Relaxed structures from a DFT study of interstitial Be at the P core of the 90° Shockley partial in InP (F-43m)

They can include metastable forms and reference structures, such as a clean host or a free molecule. Learned potentials proposed many of the starting structures, and made any amorphous part.

The defect in the dipole's cell (BeIn288P288, charge -2), relaxed in r2SCAN:
577
Lattice="20.4103 -20.5032 0.021 22.9027 20.5032 -0.0398 0 0 16.707" pbc="T T T"
P 11.411 -10.708 0.013
In 8.956 -6.375 0.014
P 23.665 -3.854 -0.005
P 8.861 -3.819 0.015
In 33.07 -3.083 0.021
In 3.974 -2.979 0.006
In 26.071 -2.975 -0.007
P 26.4 -0.429 0.016
P 39.716 -0.442 0.048
In 1.127 0.421 0.004
In 8.195 0.407 0.033
In 28.814 0.442 0.044
P 36.827 2.895 -0.008
P 29.29 2.974 0
In 17.374 3.895 -0.014
In 24.477 3.854 -0.011
P 17.44 6.437 -0.009
P 24.594 6.413 -0.016
P 31.85 6.354 0.02
In 34.292 7.197 -0.019
In 19.832 7.276 -0.018
In 27.013 7.267 -0.009
P 19.845 9.825 -0.013
P 27.05 9.829 -0.015
In 15.041 10.636 0.011
In 22.238 10.692 -0.022
In 29.471 10.681 -0.001
P 22.189 13.247 -0.024
P 29.444 13.245 -0.018
In 17.389 14.04 0.023
In 24.591 14.104 -0.027
In 19.634 17.516 0.007
P 37.702 -3.928 0.101
P 3.555 -0.441 0.068
In 31.779 3.769 0.055
P 15.006 13.176 0.053
In 37.239 0.342 0.182
In 14.54 0.591 0.193
In 12.053 0.597 1.462
P 12.756 -3.731 1.927
In 12.675 -6.313 2.026
P 30.156 -0.489 1.986
P 11.418 3.04 2.01
In 6.754 3.901 2.031
In 13.78 3.944 2.038
In 9.066 7.293 2.022
P 17.615 -17.515 2.097
In 20.019 -16.654 2.099
P 19.908 -14.097 2.092
P 27.084 -14.056 2.062
In 15.024 -13.279 2.103
In 22.312 -13.244 2.089
P 15.034 -10.697 2.092
P 22.283 -10.686 2.084
P 29.453 -10.67 2.064
In 31.867 -9.878 2.07
In 10.217 -9.785 2.106
In 17.459 -9.835 2.094
In 24.683 -9.818 2.083
P 17.514 -7.268 2.098
P 24.723 -7.264 2.078
P 31.852 -7.345 2.064
P 10.235 -7.193 2.098
In 19.94 -6.414 2.091
In 27.127 -6.411 2.072
In 34.21 -6.421 2.14
P 20.086 -3.855 2.099
P 27.241 -3.857 2.062
P 5.235 -3.815 2.106
In 22.51 -2.979 2.088
In 29.645 -3.004 2.056
In 7.656 -2.915 2.14
In 15.281 -2.939 2.056
In 36.479 -2.928 2.136
P 15.899 -0.451 2.112
P 22.854 -0.432 2.101
In 4.8 0.433 2.132
In 18.272 0.414 2.103
In 40.931 0.442 2.077
In 25.264 0.458 2.096
P 33.074 2.874 2.133
P 4.393 2.978 2.074
P 18.499 2.971 2.074
P 25.668 2.999 2.084
In 35.576 3.705 2.091
In 20.891 3.844 2.078
In 28.123 3.852 2.1
P 35.509 6.31 2.071
P 21.002 6.401 2.072
P 28.223 6.415 2.086
P 13.835 6.478 2.068
In 30.671 7.228 2.122
In 16.241 7.264 2.076
In 23.401 7.277 2.073
P 16.247 9.805 2.089
P 23.438 9.836 2.069
P 30.703 9.814 2.086
In 18.641 10.653 2.079
In 25.846 10.7 2.072
P 18.605 13.196 2.091
P 25.818 13.261 2.066
In 20.982 14.086 2.07
In 28.232 14.129 2.071
P 20.869 16.635 2.067
In 23.247 17.507 2.058
P 22.916 20.055 2.066
P 34.126 -3.873 2.208
P 35.887 -0.456 2.177
In 32.718 0.315 2.204
P 7.254 -0.375 2.252
P 12.313 -0.424 3.849
In 28.941 0.396 4.02
In 37.336 0.409 4.027
P 30.659 -4.058 4.129
In 26.115 -2.972 4.149
In 11.647 -2.891 4.085
P 26.506 -0.431 4.133
P 14.912 2.97 4.112
P 7.873 3.11 4.143
In 10.263 3.947 4.11
P 10.256 6.489 4.113
P 24.464 16.648 4.149
In 19.664 17.52 4.143
P 21.228 -17.516 4.189
In 23.626 -16.658 4.187
P 16.291 -14.092 4.185
P 23.508 -14.103 4.178
In 18.705 -13.241 4.183
In 25.902 -13.245 4.168
P 11.419 -10.693 4.192
P 18.684 -10.681 4.178
P 25.858 -10.693 4.167
In 28.256 -9.86 4.157
In 13.832 -9.781 4.172
In 21.096 -9.827 4.175
P 21.149 -7.269 4.172
P 28.256 -7.322 4.161
P 13.861 -7.194 4.151
In 30.67 -6.573 4.159
In 16.31 -6.375 4.183
In 23.556 -6.396 4.166
In 9.036 -6.245 4.188
P 37.718 -3.89 4.16
P 16.427 -3.811 4.191
P 23.704 -3.841 4.164
P 9.073 -3.638 4.197
In 3.958 -2.986 4.188
In 18.894 -2.976 4.184
P 3.577 -0.443 4.185
P 19.323 -0.441 4.249
P 39.771 -0.433 4.152
In 1.177 0.439 4.174
In 14.707 0.396 4.186
In 21.741 0.437 4.217
P 29.363 2.94 4.163
P 22.065 2.986 4.169
P 36.899 2.964 4.168
In 17.301 3.823 4.151
In 39.304 3.85 4.15
In 24.48 3.869 4.166
P 31.888 6.296 4.203
P 17.405 6.38 4.159
P 24.603 6.43 4.162
In 19.8 7.242 4.157
In 34.307 7.217 4.159
In 12.654 7.302 4.157
In 27.022 7.295 4.166
P 12.643 9.84 4.157
P 19.834 9.793 4.16
P 27.076 9.862 4.159
In 15.046 10.657 4.164
In 22.225 10.676 4.157
In 29.503 10.734 4.161
P 15.017 13.198 4.174
P 22.188 13.23 4.155
P 29.513 13.316 4.152
In 17.398 14.07 4.158
In 24.585 14.095 4.153
In 31.882 3.684 4.254
In 32.958 -3.094 4.358
In 8.369 0.593 4.38
P 32.348 -0.612 4.96
In 10.85 0.592 5.652
P 30.309 -0.609 5.936
P 36.299 -0.478 6.144
P 27.234 -3.869 6.247
In 29.64 -3.088 6.206
In 36.559 -3.029 6.245
In 40.935 0.446 6.226
In 25.406 0.452 6.243
P 11.427 3.043 6.174
P 18.465 2.971 6.247
P 25.689 3.005 6.244
In 20.868 3.841 6.244
In 28.137 3.844 6.22
In 13.816 3.864 6.216
P 13.83 6.421 6.229
P 20.99 6.398 6.246
P 28.231 6.411 6.244
In 9.067 7.29 6.215
In 16.226 7.251 6.241
In 23.39 7.275 6.243
P 16.241 9.798 6.243
P 23.432 9.832 6.245
P 30.701 9.829 6.247
In 18.636 10.648 6.24
In 25.841 10.693 6.243
P 18.605 13.194 6.229
P 25.811 13.249 6.24
In 20.984 14.088 6.24
In 28.224 14.11 6.233
P 20.87 16.641 6.228
In 23.251 17.52 6.238
P 22.945 20.074 6.24
P 17.624 -17.511 6.287
In 20.032 -16.654 6.284
P 19.914 -14.095 6.276
P 27.083 -14.057 6.272
In 15.074 -13.228 6.271
In 22.319 -13.243 6.27
P 15.057 -10.658 6.258
P 22.288 -10.683 6.265
P 29.455 -10.667 6.251
In 31.86 -9.855 6.273
In 10.216 -9.776 6.274
In 17.483 -9.817 6.265
In 24.687 -9.815 6.254
P 17.538 -7.256 6.256
P 24.726 -7.261 6.256
P 31.858 -7.317 6.275
P 10.232 -7.187 6.276
In 34.258 -6.508 6.302
In 19.963 -6.404 6.26
In 27.131 -6.422 6.252
In 12.672 -6.309 6.263
P 5.218 -3.842 6.266
P 20.12 -3.849 6.254
P 12.74 -3.724 6.268
In 22.549 -2.972 6.256
In 7.627 -2.923 6.266
In 15.243 -2.921 6.3
P 7.012 -0.433 6.317
P 22.977 -0.434 6.262
In 4.649 0.431 6.308
In 18.086 0.428 6.314
P 4.381 2.988 6.266
In 35.671 3.831 6.265
In 6.754 3.895 6.26
P 35.562 6.399 6.252
In 30.67 7.248 6.253
P 34.229 -3.971 6.358
P 15.632 -0.382 6.417
P 33.251 2.907 6.362
In 33.966 0.417 6.646
P 10.58 -0.439 8.027
In 29.209 0.428 8.214
In 37.428 0.397 8.212
In 25.896 -13.19 8.346
P 25.879 -10.641 8.346
In 28.283 -9.8 8.336
P 13.897 -7.236 8.327
P 28.317 -7.247 8.343
In 16.337 -6.402 8.348
In 23.564 -6.389 8.348
P 37.741 -3.951 8.312
P 16.486 -3.848 8.341
P 23.726 -3.829 8.344
P 30.805 -3.842 8.345
In 18.932 -2.99 8.343
In 11.275 -2.908 8.262
In 26.145 -2.949 8.337
P 19.354 -0.455 8.333
P 39.817 -0.456 8.321
P 26.688 -0.422 8.268
In 21.758 0.439 8.311
P 7.93 2.985 8.325
P 22.056 2.989 8.329
P 29.398 2.983 8.286
P 14.992 3.105 8.328
In 39.3 3.847 8.343
In 10.288 3.901 8.274
In 17.366 3.902 8.338
In 24.472 3.869 8.317
P 10.25 6.448 8.297
P 17.434 6.443 8.333
P 24.589 6.425 8.331
P 31.882 6.37 8.344
In 34.311 7.244 8.338
In 12.651 7.263 8.317
In 19.826 7.279 8.335
In 27.01 7.274 8.324
P 12.644 9.804 8.329
P 19.844 9.826 8.332
P 27.049 9.835 8.332
In 15.051 10.609 8.34
In 22.237 10.692 8.335
In 29.47 10.69 8.331
P 22.195 13.245 8.331
P 29.443 13.252 8.33
In 17.414 14.012 8.319
In 24.596 14.104 8.331
P 24.481 16.658 8.326
In 19.675 17.489 8.322
P 21.225 -17.517 8.381
In 23.617 -16.651 8.375
P 16.284 -14.092 8.367
P 23.514 -14.091 8.362
In 18.702 -13.24 8.366
P 11.418 -10.672 8.37
P 18.682 -10.676 8.359
In 13.844 -9.808 8.353
In 21.097 -9.82 8.355
P 21.152 -7.259 8.353
In 8.956 -6.372 8.369
In 30.722 -6.407 8.357
P 8.859 -3.815 8.373
In 3.984 -2.979 8.367
P 3.584 -0.439 8.439
In 1.17 0.435 8.395
In 8.193 0.408 8.393
P 36.892 2.931 8.356
In 31.882 3.787 8.369
P 15.031 13.146 8.361
In 33.234 -3.103 8.524
In 14.532 0.593 8.551
P 34.027 -0.643 9.063
In 12.049 0.596 9.82
P 36.037 -0.681 10.061
P 12.757 -3.727 10.282
In 25.363 0.449 10.316
P 27.082 -14.052 10.42
In 22.314 -13.239 10.449
P 15.036 -10.697 10.448
P 22.291 -10.68 10.442
P 29.445 -10.667 10.423
In 31.851 -9.873 10.434
In 17.461 -9.834 10.448
In 24.691 -9.807 10.439
P 24.741 -7.252 10.435
P 31.84 -7.335 10.442
In 19.946 -6.41 10.44
In 27.145 -6.391 10.432
In 12.676 -6.307 10.384
P 20.101 -3.849 10.441
P 27.279 -3.833 10.428
In 36.551 -3.189 10.411
In 22.528 -2.97 10.419
In 29.69 -2.987 10.449
In 15.282 -2.936 10.409
P 22.923 -0.428 10.393
P 30.145 -0.443 10.418
In 40.896 0.436 10.434
P 4.395 2.979 10.436
P 11.417 3.039 10.365
P 18.498 2.979 10.424
P 25.683 2.998 10.389
In 35.535 3.708 10.425
In 28.132 3.842 10.376
In 6.755 3.903 10.389
In 13.779 3.941 10.393
In 20.891 3.852 10.426
P 35.506 6.312 10.42
P 20.999 6.409 10.427
P 28.227 6.41 10.403
P 13.836 6.473 10.421
In 9.063 7.295 10.379
In 16.244 7.253 10.427
In 23.4 7.279 10.426
In 30.658 7.269 10.42
P 16.25 9.792 10.432
P 23.434 9.838 10.428
P 30.698 9.844 10.42
In 18.642 10.645 10.425
In 25.846 10.697 10.426
P 18.605 13.189 10.417
P 25.815 13.258 10.426
In 20.983 14.08 10.422
In 28.231 14.125 10.427
P 20.867 16.632 10.414
In 23.246 17.507 10.411
P 22.889 20.055 10.419
P 17.616 -17.52 10.47
In 20.023 -16.654 10.47
P 19.907 -14.097 10.456
In 15.024 -13.281 10.455
In 10.219 -9.774 10.466
P 17.519 -7.266 10.45
P 10.236 -7.185 10.455
In 34.255 -6.602 10.497
P 5.233 -3.818 10.47
In 7.654 -2.917 10.5
P 15.901 -0.447 10.463
In 4.803 0.434 10.511
In 18.273 0.421 10.45
P 33.012 2.96 10.523
P 34.22 -4.091 10.603
P 7.255 -0.377 10.615
In 32.544 0.453 10.802
P 12.318 -0.424 12.207
In 11.648 -2.891 12.441
P 39.594 -0.451 12.414
P 26.403 -0.424 12.448
In 37.046 0.321 12.366
In 28.791 0.481 12.382
In 23.625 -16.657 12.546
P 16.244 -14.152 12.541
P 23.509 -14.101 12.536
In 18.665 -13.277 12.541
In 25.903 -13.233 12.525
P 11.419 -10.701 12.547
P 18.663 -10.712 12.532
P 25.869 -10.677 12.524
In 13.829 -9.79 12.53
In 21.077 -9.845 12.528
In 28.266 -9.825 12.516
P 21.136 -7.284 12.522
P 28.286 -7.277 12.523
P 13.861 -7.201 12.505
In 30.693 -6.464 12.535
In 16.31 -6.379 12.535
In 23.542 -6.404 12.516
In 9.035 -6.246 12.547
P 37.742 -3.957 12.517
P 30.745 -3.92 12.545
P 16.43 -3.814 12.54
P 23.685 -3.848 12.507
In 3.943 -2.991 12.548
In 18.897 -2.976 12.524
In 26.093 -2.973 12.499
P 3.543 -0.448 12.545
In 1.129 0.426 12.547
In 14.714 0.395 12.541
In 21.775 0.429 12.518
P 36.787 2.877 12.504
P 14.917 2.969 12.466
P 22.076 2.981 12.506
P 29.29 3.001 12.496
P 7.874 3.104 12.498
In 17.307 3.826 12.507
In 39.23 3.779 12.508
In 10.262 3.942 12.464
In 24.495 3.851 12.494
P 17.405 6.384 12.519
P 24.611 6.415 12.505
P 31.84 6.422 12.534
P 10.253 6.482 12.465
In 19.8 7.249 12.517
In 34.3 7.206 12.519
In 12.65 7.288 12.509
In 27.032 7.277 12.503
P 12.642 9.822 12.506
P 19.825 9.804 12.522
P 27.078 9.847 12.507
In 15.059 10.589 12.532
In 22.22 10.678 12.517
In 29.5 10.731 12.514
P 22.174 13.234 12.52
P 29.513 13.312 12.507
In 17.411 14.008 12.51
In 24.575 14.094 12.512
P 24.445 16.648 12.513
In 19.656 17.521 12.486
P 21.228 -17.523 12.552
P 9.074 -3.639 12.555
P 19.346 -0.442 12.579
In 31.76 3.865 12.576
P 15.044 13.113 12.557
In 33.123 -3.074 12.671
In 8.373 0.589 12.739
P 33.529 -0.582 12.884
In 10.854 0.591 14.008
P 11.431 3.041 14.527
P 17.578 -17.545 14.632
In 19.993 -16.683 14.632
P 19.888 -14.121 14.628
P 27.079 -14.063 14.624
In 14.994 -13.319 14.627
In 22.296 -13.26 14.622
P 15.022 -10.727 14.609
P 22.272 -10.7 14.618
P 29.447 -10.676 14.601
In 17.448 -9.858 14.617
In 31.852 -9.869 14.613
In 10.217 -9.784 14.632
In 24.671 -9.825 14.605
P 17.516 -7.29 14.607
P 24.703 -7.272 14.608
P 31.851 -7.337 14.617
P 10.234 -7.193 14.63
In 19.94 -6.426 14.609
In 27.103 -6.418 14.604
In 12.673 -6.313 14.616
P 20.095 -3.868 14.601
P 27.188 -3.868 14.603
P 5.214 -3.849 14.62
P 12.745 -3.728 14.621
In 22.52 -2.99 14.6
In 29.584 -3.027 14.605
In 7.623 -2.926 14.62
P 36.567 -0.633 14.649
P 29.654 -0.471 14.551
P 22.922 -0.449 14.604
In 40.743 0.392 14.572
In 25.331 0.452 14.589
P 32.904 2.865 14.644
P 4.383 2.982 14.618
P 18.477 2.968 14.599
P 25.664 2.998 14.6
In 35.463 3.608 14.62
In 20.884 3.831 14.593
In 6.754 3.891 14.612
In 13.821 3.86 14.57
In 28.102 3.85 14.606
P 35.479 6.242 14.601
P 13.833 6.415 14.581
P 20.998 6.392 14.599
P 28.218 6.416 14.606
In 16.23 7.244 14.611
In 9.063 7.283 14.565
In 23.402 7.26 14.595
In 30.648 7.269 14.639
P 16.242 9.789 14.632
P 23.434 9.821 14.598
P 30.694 9.844 14.612
In 18.631 10.658 14.612
In 25.844 10.68 14.596
P 18.584 13.208 14.626
P 25.808 13.239 14.593
In 20.962 14.103 14.604
In 28.221 14.101 14.59
P 20.826 16.659 14.603
In 23.213 17.524 14.595
P 22.819 20.07 14.58
In 34.258 -6.561 14.659
P 34.259 -4.048 14.706
In 36.622 -3.162 14.654
In 15.249 -2.922 14.651
P 7.006 -0.437 14.668
In 4.64 0.424 14.656
In 18.111 0.423 14.656
In 31.977 0.399 14.669
Be 34.554 -0.499 14.81
P 15.65 -0.383 14.767
P 10.582 -0.441 16.379
In 11.277 -2.911 16.612
P 33.33 -0.578 16.557
In 10.29 3.9 16.626
P 10.252 6.447 16.646
P 21.213 -17.528 16.718
In 23.606 -16.664 16.719
P 16.254 -14.125 16.718
P 23.502 -14.105 16.709
In 18.673 -13.263 16.714
In 25.884 -13.208 16.697
P 18.661 -10.698 16.71
P 25.858 -10.663 16.696
In 13.833 -9.83 16.7
In 21.076 -9.839 16.705
In 28.261 -9.833 16.687
P 13.891 -7.254 16.677
P 21.125 -7.279 16.705
P 28.27 -7.29 16.687
In 30.671 -6.48 16.694
In 16.33 -6.414 16.699
In 23.534 -6.41 16.701
P 16.481 -3.858 16.695
P 30.703 -3.948 16.674
In 18.926 -3 16.699
P 19.35 -0.465 16.692
In 21.753 0.431 16.68
P 7.933 2.983 16.676
P 22.059 2.979 16.69
P 14.997 3.104 16.683
In 39.242 3.809 16.68
In 12.653 7.259 16.666
P 12.645 9.799 16.671
P 24.469 16.659 16.67
